We ran optB88-vdW//r2SCAN+rVV10 on the reaction Mo(CO)6 → Mo(CO)6* (between the inhibitors) at a full inhibitor layer of (dimethylamino)dimethyl(octyl)silane (bound by SiMe2(nOct)(NMe2) → SiC11H26N* + CH3*; 1.3 per nm²) on clean W(110) (cell footprint 1.48 nm²) (remark: not checked against measurements; the inhibitors move aside, over an unknown barrier) and found that its final-state energy with products adsorbed, relative to reactants at infinite separation is -3.06 eV.
When the reaction RuEt(CO)2* + H2 → RuH(CO)2* + C2H6 on TiN(111), with a full layer of O in the places of the next N, and H on one O in three, carrying the product of O-H* + RuCpEt(CO)2 → O-RuEt(CO)2* + CpH (0.93 nm² cell) is calculated with optB88-vdW//r2SCAN+rVV10 (remark: not checked against measurements; the precursor's own reaction is doubtful), the final-state energy with products adsorbed, relative to reactants at infinite separation is 0.88 eV, the overall reaction energy, separated reactants to separated products is 1.26 eV and the ΔE_des (gaseous product) is 0.38 eV.